First-principles data

A Ta(Si) center in beta-silicon nitride (P6_3/m) (overall spin moment 1 μB when the defect charge is -2, 0 μB when it is -3) was studied in HISS (remark: such values missed their lab check), where its E_rel (q = -2, from the q = -3 geometry) equals 1.82 eV and its E_rel (q = -3, from the q = -2 geometry) equals 1.39 eV. Within ωB97M-V//ωB97X-D3(BJ), the reaction W(CO)2(N2)(g) → W(CO)(N2)(g) + CO(g) (remark: not checked against measurements; a ground state's spin is unsure) is found to have a bond dissociation energy (BDE) at 0 K of 2.48 eV. An O atom (neighbours Ga at 1.82 Å (which has 3 O), Zn at 2.01 Å (5 O), In at 2.18 Å (6 O), Zn at 2.47 Å (5 O); 2.62 Å from the defect) at an O vacancy holding two H (charge +1; as one H on metal and a hydroxyl; the missing O was bonded to 2 Ga and 2 Zn; nearest metals Zn at 1.7 Å, Ga at 1.9 Å, Ga at 2.3 Å, Zn at 2.5 Å and Ga at 3.4 Å) in a-In–Ga–Zn–O with cation ratio In:Ga:Zn = 1:3:2 was studied in r²SCAN (remark: not checked against measurements; a learned potential made the glass; it may ionize in a larger cell; this form is never the stable one in HSE06), where its ¹⁷O isotropic hyperfine coupling constant equals -62.4 MHz, its oxygen-17 principal hyperfine parameter A of smallest magnitude equals -53.2 MHz, its ¹⁷O hyperfine principal value (intermediate in magnitude) equals -53.3 MHz and its principal ¹⁷O hyperfine coupling constant of largest magnitude equals -80.7 MHz. Within r2SCAN+rVV10, Cl adatom on amorphous HfO2 with 6.7 OH/nm² (surface coverage 0.84 /nm²) (remark: one small patch, and a learned potential made the glass) is found to have a shortest bond length between an Cl atom of the adsorbate and an Hf atom of the surface of 2.54 Å. A F(C)-B(C) pair in 4H-silicon carbide (P6_3mc) (4H polytype, charge 0, on the C site with 4 Si at 1.89 Å, atom: Si with 2 C at 1.88 Å and 1 B at 1.97 Å, 2.0 Å from the defect) was studied in r2SCAN ΔSCF (remark: such values missed their lab check; the frozen core may make Si's shifts 10 to 20% too large), where its ΔEB(Si 2p) relative to the same site in the perfect lattice equals -1.13 eV, its Si 2p core-level binding energy shift relative to the average over Si sites in the perfect crystal equals -1.11 eV, its initial-state contribution to the Si 2p core-level shift relative to the same site in the perfect crystal equals -0.63 eV and its ΔEB(Si 2p) due to final-state effects (vs. the same site in the pristine host) equals -0.50 eV. gaseous Ti(OMe)4(NH3) was studied in PBE0-D3(BJ), where its shortest Ti–O bond distance between the central atom and a ligand equals 1.780 Å, its longest Ti–O coordination distance at the Ti center equals 1.844 Å, its d_Ti-N (central atom-ligand bond) equals 2.296 Å, its intrinsic atomic orbital partial charge on the central titanium equals 1.53 e and its Bader charge of the central Ti atom equals 2.34 e. tetragonal Hf0.5Zr0.5O2 (P42/nmc) whose cation sites are 12.5% Y and 6.25% Ce and whose O sites are 3.12% vacant for charge compensation (stress-free, Hf13Zr13Y4Ce2O62 SQS supercell, one configuration) was studied in HSE06 on r2SCAN+rVV10 geometries (remark: the same calculation in r2SCAN+rVV10 missed its lab check; the polar phase is strongly distorted; a more distorted form of the stress-free polar phase is lower; the tetragonal cell is distorted, and is tetragonal only on average; nearer to cubic than to tetragonal), where its total energy relative to the ferroelectric orthorhombic phase (Pca21) equals -31.4 meV per formula unit. F on O's site in ceria (CeO2) (Fm-3m) was studied in r2SCAN with HSE06 band edges + a polaron self-interaction correction (remark: this method missed its lab check on levels), where its zero-phonon line energy E_ZPL for capture of a hole by the defect with charge 0 equals 3.17 eV, its Franck–Condon shift for hole capture at charge 0 equals 0.50 eV, its mean energy of the phonons coupled to hole capture by a centre of charge 0 equals 63 meV, its lower-bound estimate of the Huang–Rhys parameter S for hole trapping in charge state 0 equals 7.9, its classical hole capture barrier (q = 0) equals 3.56 eV and its free-to-bound emission linewidth at 300 K (hole capture in charge state 0) equals 0.46 eV.